DFT results

Within a collision-limit estimate on ωB97M-V//PBE0-D3(BJ) with Lindemann falloff, the gas-phase reaction Al(CH3)Cl2 → Al(CH3)Cl + Cl (remark: not checked against measurements) is found to have a log10 of an upper bound on the rate constant in s⁻¹ (300 °C, in 100 Pa of N2) of -28.7.

Within a collision-limit estimate on CCSD(T)//PBE0-D3(BJ) with Lindemann falloff, the gas-phase reaction Ir(C2H4)2Cp → Ir(C2H4)2 + Cp (remark: not checked against measurements) is found to have a log10 of an upper bound on the rate constant in s⁻¹ (300 °C, in 100 Pa of N2) of -13.8.

Within a collision-limit estimate on r2SCAN-D4//PBE0-D3(BJ) with Lindemann falloff, the gas-phase reaction Al(CH3CH(CH2)CH3)2(iPr-amd) → Al(CH3CH(CH3)NC(CH3)NCHCH3)(CH3CH(CH2)CH3)2 + CH3 (iPr-amd: N,N'-diisopropylacetamidinate) (remark: not checked against measurements) is found to have a log10 of an upper bound on the rate constant in s⁻¹ (300 °C, in 100 Pa of N2) of -5.9.

the gas-phase reaction Al(CH3CH(CH2)CH3)2(dmap) → Al(CH3NCH2CH(CH3)O)(CH3CH(CH2)CH3)2 + CH3 (dmap: 1-dimethylamino-2-propoxide) was studied in a collision-limit estimate on ωB97M-V//PBE0-D3(BJ) with Lindemann falloff (remark: not checked against measurements), where its log10 of an upper bound on the rate constant in s⁻¹ (300 °C, in 100 Pa of N2) equals -9.9.

Within a collision-limit estimate on PBE0-D3(BJ) with Lindemann falloff, the gas-phase reaction MoOCl3 → MoCl3 + O (remark: not checked against measurements) is found to have a log10 of an upper bound on the rate constant in s⁻¹ (300 °C, in 100 Pa of N2) of -34.9.

Within a collision-limit estimate on PBE0-D3(BJ) with Lindemann falloff, the gas-phase reaction ZrI3 → ZrI2 + I (remark: not checked against measurements; a ground state's spin is unsure) is found to have a log10 of an upper bound on the rate constant in s⁻¹ (300 °C, in 100 Pa of N2) of -18.7.

Within a collision-limit estimate on PBE0-D3(BJ) with Lindemann falloff, the gas-phase reaction SiO → O + Si (remark: not checked against measurements) is found to have a log10 of an upper bound on the rate constant in s⁻¹ (300 °C, in 100 Pa of N2) of -61.9.

Within a collision-limit estimate on CCSD(T)//PBE0-D3(BJ) with Lindemann falloff, the gas-phase reaction SiH3CH3 → CH3 + SiH3 (remark: not checked against measurements) is found to have a log10 of an upper bound on the rate constant in s⁻¹ (300 °C, in 100 Pa of N2) of -15.6.

the gas-phase reaction CH2CHCHCH2 → CH2CHCHCH + H was studied in a collision-limit estimate on r2SCAN-D4//PBE0-D3(BJ) with Lindemann falloff (remark: not checked against measurements), where its log10 of an upper bound on the rate constant in s⁻¹ (300 °C, in 100 Pa of N2) equals -23.4.

the gas-phase reaction Co(acac)2 → Co(acac) + acac (acac: acetylacetonate) was studied in a collision-limit estimate on r2SCAN-D4//PBE0-D3(BJ) with Lindemann falloff (remark: not checked against measurements), where its log10 of an upper bound on the rate constant in s⁻¹ (300 °C, in 100 Pa of N2) equals -18.7.

Within a collision-limit estimate on ωB97M-V//PBE0-D3(BJ) with Lindemann falloff, the gas-phase reaction SiClF3 → SiF3 + Cl (remark: not checked against measurements) is found to have a log10 of an upper bound on the rate constant in s⁻¹ (300 °C, in 100 Pa of N2) of -28.8.

the gas-phase reaction HfCl4 → HfCl3 + Cl was studied in a collision-limit estimate on CCSD(T)//PBE0-D3(BJ) with Lindemann falloff (remark: not checked against measurements), where its log10 of an upper bound on the rate constant in s⁻¹ (300 °C, in 100 Pa of N2) equals -28.5.

Within a collision-limit estimate on ωB97M-V//PBE0-D3(BJ) with Lindemann falloff, the gas-phase reaction Rh(CH2CHCHCH2)Cp → RhCp + CH2CHCHCH2 (remark: not checked against measurements; unsure, as CCSD(T) disagrees; the products need a change of spin) is found to have a log10 of an upper bound on the rate constant in s⁻¹ (300 °C, in 100 Pa of N2) of -7.4.

the gas-phase reaction RuCl3 → RuCl2 + Cl was studied in a collision-limit estimate on ωB97M(2)//PBE0-D3(BJ) with Lindemann falloff (remark: not checked against measurements; spin-orbit coupling is treated only roughly), where its log10 of an upper bound on the rate constant in s⁻¹ (300 °C, in 100 Pa of N2) equals -9.0.

the gas-phase reaction SiCl3OCH(CH3)2 → SiCl3OCHCH3 + CH3 was studied in a collision-limit estimate on PBE0-D3(BJ) with Lindemann falloff (remark: not checked against measurements), where its log10 of an upper bound on the rate constant in s⁻¹ (300 °C, in 100 Pa of N2) equals -12.9.

Within a collision-limit estimate on PBE0-D3(BJ) with Lindemann falloff, the gas-phase reaction SiCl3OC(CH3)(CHC(CH3)(O)) → SiCl3OC(CH3)(CHCO) + CH3 (remark: not checked against measurements) is found to have a log10 of an upper bound on the rate constant in s⁻¹ (300 °C, in 100 Pa of N2) of -13.6.